Calculated properties

Compound, System, Theory, Remark, Bader net atomic charge (NAC) of Ga [e], Total Bader charge of the ligands [e], Ga atom outward displacement [angstrom], Smallest bond length linking the gallium atom to the surface [angstrom], Number of bonds still linking the Ga atom to the surface
a-GaF₃, "top Ga atom (originally bonded to 5 F) carrying 1 Me2amd (the surface has 1 F fewer; Me2amd = N,N'-dimethylacetamidinate), periodic surface cell, 1.39 nm² in area", r2SCAN+rVV10, one site of one small amorphous model, 2.03, -0.40, 0.19, 1.88, 4